{"formula": "La2Zn3Ga2", "sg": "C2/m", "xc": "r2SCAN meta-GGA", "average bond length from Zn to its 2 closest atoms [Å]": 2.567}
{"formula": "La2Zn2CdGa2", "sg": "C2/m", "xc": "r2SCAN meta-GGA", "average bond length from Zn to its 2 closest atoms [Å]": 2.610, "average bond length from Cd to its 2 closest atoms [Å]": 2.710}